DFT results

[DFT-r2SCAN] thorium oxide Th₈O in #225: volume = 29.4 Å³/atom
[r2SCAN+rVV10] Ta₄C₂N in #194: formation energy = -0.87 eV/atom
[r2SCAN+rVV10] YGe₃ (010)/NaCl (100) interface, fit 2: shortest distance across = 2.98 Å, interface dipole = 1.43 eV
[r2SCAN+rVV10 with HSE06 band edges] Ru (10-11)/monoclinic ZrO₂ (110) interface (remark: this method failed a lab check: a barrier's change between two metals on one substrate): electron barrier = 1.90 eV, hole barrier = 3.30 eV
[r2SCAN+rVV10] HfB₁₂ (110)/TiNiSn (110) interface: shortest distance across = 2.02 Å, interface dipole = 0.397 eV
[r2SCAN+rVV10] Mg (0001)/Cr (111) interface: work of separation = 2.34 J/m², shortest distance across = 2.60 Å, contact potential = 0.115 eV
[r2SCAN+rVV10 with HSE06 band edges] Fm-3m Au(111) on P4/nmm LiOH(001) (remark: this method failed a lab check: a barrier's change between two metals on one substrate): electron barrier = 4.49 eV, hole barrier = 1.70 eV
[r2SCAN+rVV10] CuAlSe₂ (101)/rhombohedral MoS₂ (0001) interface: work of separation = 0.232 J/m², shortest distance across = 2.27 Å, interface dipole = 0.304 eV
[DFT-r2SCAN] titanium gallium nitride Ti₈Ga₄N in #194: formation energy = -0.53 eV/atom
[r2SCAN+rVV10 with HSE06 band edges] VTc (110)/ZnF₂ (110) interface (remark: this method failed a lab check: a barrier's change between two metals on one substrate): electron barrier = 1.31 eV, hole barrier = 4.85 eV
[r2SCAN+rVV10] W (110) on top of Ta-terminated tungsten carbide-structured TaN (10−12): work of separation = 4.82 J/m², work of adhesion (at most twice the metal's surface energy) = 4.82 J/m², contact angle = 76.5 degrees, spacing = 2.10 Å
[HSE06 with spin–orbit coupling] Al0.375Ga0.625N/In0.25Ga0.75N on Al0.0625Ga0.9375N(10−10) (remark: this method failed a lab check: barrier for holes): hole barrier from the first layer into the second = -0.458 eV
[r2SCAN+rVV10] Fm-3m LiCl(100) on Fm-3m NiO(100): work of separation = 0.476 J/m², shortest distance across = 2.02 Å, interface dipole = -0.148 eV
[r2SCAN+rVV10 with HSE06 band edges] NbIr₃ (110)/MoO₃ (100) interface (remark: this method failed a lab check: a barrier's change between two metals on one substrate): electron barrier = 0.215 eV, hole barrier = 2.99 eV
[r2SCAN+rVV10] Ni (001) on top of TiO2-terminated SrTiO₃ (001) (remark: this method failed a lab check: a work of adhesion's change between two substrates): work of separation = 1.89 J/m², work of adhesion (at most twice the metal's surface energy) = 1.89 J/m², contact angle = 111 degrees
[DFT-r2SCAN] ScMn₂SiC in #63: net magnetic moment = 0.65 μB/atom